1. Ni4Si3Ge in Pm, no. 6: DFT-PBE volume 12.6 Å³/atom
2. Zr2SSe2Te in Pm, no. 6, freestanding sheet, 2 layers thick: PBE+D3(BJ) (remark: doubtful) work function 5.17 eV
3. mercury magnesium telluride (HgMg4Te5) in I-4, no. 82, (100) face, 5.1-Å-thick slab: DFT-r2SCAN electron affinity 3.56 eV
4. Ba2IrO4 in I4/mmm, (001) surface, 13.1 Å film: DFT (LDA) surface energy 0.57 J/m2
5. (001)-oriented SC16 aluminium arsenide surface, 10.4-Å-thick slab: DFT (LDA) electron affinity 4.33 eV [experiment: AlAs (F-43m): electron affinity = 3.5 eV (approximate value)]
6. scandium gallium indium oxide (ScGaIn2O6) in R3, no. 146: DFT-PBE volume 12.1 Å³/atom
7. Nb2CAs MAX phase in P63/mmc, N substituting for C, 12.5% N: DFT-PBEsol density of states within about 0.4 eV of the Fermi level 0.371 states/eV per atom
8. tetragonal trizinc diphosphide: DFT-PBE lattice constant a 8.121 Å, lattice constant c 11.43 Å [experiment: a = 8.11, c = 11.47 Å (Zn3P2 type)]
9. SnSi4C5 in P3m1, no. 156, neutral silicon monovacancy (site 2 of 4), relative to the pure elements, supercell of 30 atoms: PET-OMat-S (machine-learned potential) formation energy 6.92 eV
10. hafnium zirconium titanium oxide (Hf2ZrTiO8) in Cmm2, no. 35, neutral oxygen monovacancy (site 4 of 4), 24-site supercell: DFT-PBE mean outward shift of the defect site's first shell of neighbours 0.098 Å, largest shift of a host atom 0.115 Å
11. titanium nickel silicide (TiNiSi2) in P4/mmm, no. 123, zirconium-on-titanium substitution, 1/8 substitution: DFT-PBEsol density of states within about 0.4 eV of the Fermi level 0.496 states/eV per atom
12. InBi, (110) film, about 10 Å thick, with As for the outermost Bi: DFT-HSE06 calculated band gap 0.41 eV